Computed values

When SnGeSi2O8 (No. 1) is calculated with DFT (PBE) (remark: doubtful: it includes the strain energy of another functional's geometry), the enthalpy of mixing ΔH_mix from the Pc end members GeSiO4 and SnSiO4 is 5.603 meV per atom.